Calculated properties

1. HfSrP2 in R-3m: r²SCAN modulus of rigidity 57 GPa, Young's modulus of elasticity 140 GPa
2. V2BC in Cmcm: r²SCAN modulus of rigidity 194 GPa, Young's modulus of elasticity 473 GPa
3. Bi2Sr5Sb2 in Cmce: r²SCAN+rVV10 modulus of rigidity 18 GPa, Young's modulus of elasticity 47 GPa
4. ZrHf2N2 in R-3m: r²SCAN modulus of rigidity 143 GPa, Young's modulus of elasticity 352 GPa
5. InNi2Dy2 in P4/mbm: r²SCAN+rVV10 modulus of rigidity 42 GPa, Young's modulus of elasticity 109 GPa
6. CoMg4Y9 in P63/mmc: r²SCAN modulus of rigidity 25 GPa, Young's modulus of elasticity 64 GPa
7. cubic ZrCaF6 in Fm-3m: r²SCAN modulus of rigidity 24 GPa, Young's modulus of elasticity 64 GPa
8. Hf7ZrO16 in I-4m2: r²SCAN+rVV10 modulus of rigidity 75 GPa, Young's modulus of elasticity 200 GPa
9. Pb3ZnLa5 in P63/mcm: r²SCAN modulus of rigidity 21 GPa, Young's modulus of elasticity 55 GPa
10. SnTi3 in Pm-3n: r²SCAN modulus of rigidity 69 GPa, Young's modulus of elasticity 173 GPa
11. MgFeGaO4 in Imma: r²SCAN modulus of rigidity 77 GPa, Young's modulus of elasticity 202 GPa
12. Bi2NiNb4 in I4/mcm: r²SCAN modulus of rigidity 56 GPa, Young's modulus of elasticity 144 GPa
13. LiSr2ReN4 in P21/m: r²SCAN+rVV10 modulus of rigidity 47 GPa, Young's modulus of elasticity 120 GPa
14. OsAg6Cl12 in R-3: r²SCAN+rVV10 modulus of rigidity 10 GPa, Young's modulus of elasticity 27 GPa
15. Ta5GeB2 in I4/mcm: r²SCAN modulus of rigidity 168 GPa, Young's modulus of elasticity 412 GPa
16. Ni4RbAs3 in P4/mmm: r²SCAN+rVV10 modulus of rigidity 29 GPa, Young's modulus of elasticity 76 GPa
17. MgSi16O32 in P2/m: r²SCAN modulus of rigidity 21 GPa, Young's modulus of elasticity 47 GPa
18. FeLi4SbO6 in C2: r²SCAN+U modulus of rigidity 66 GPa, Young's modulus of elasticity 164 GPa
19. AgAuZn2 in Fm-3m: r²SCAN modulus of rigidity 27 GPa, Young's modulus of elasticity 75 GPa
20. Al4Cu3Co in P4/mmm: r²SCAN modulus of rigidity 72 GPa, Young's modulus of elasticity 186 GPa
21. MgGd3O in Pm-3m: r²SCAN modulus of rigidity 40 GPa, Young's modulus of elasticity 100 GPa
22. Ag2CdGeSe4 in Pna21: r²SCAN modulus of rigidity 14 GPa, Young's modulus of elasticity 38 GPa
23. AuLaO3 in P21/c: r²SCAN modulus of rigidity 40 GPa, Young's modulus of elasticity 106 GPa
24. Ti2InN in P63/mmc: r²SCAN+rVV10 modulus of rigidity 101 GPa, Young's modulus of elasticity 250 GPa